DFT results

Calculations on a VNbNiO₆(010) slab (space group C2/m) with DFT (r2SCAN) yield a surface energy per unit area of 0.79 J/m^2.
Calculations on Nb₂Be₂O₇ (space group P1̄) (temperature: 300) with Boltzmann equation in r²SCAN yield an average lattice thermal conductivity at 300 K (r2SCAN) of 9.7 W m⁻¹ K⁻¹, a minimum principal component of κph(300 K) from the BTE at the r²SCAN level of 8.66 W m⁻¹ K⁻¹, a κL,max/κL,min at 300 K (r2SCAN, BTE) of 1.28, an average phonon broadening relative to mode frequency at 300 K from the BTE with the r2SCAN functional of 2.28 % and a fractional contribution of intermode tunnelling to κph at T = 300 K from the phonon Boltzmann equation in r2SCAN of 4.96 %.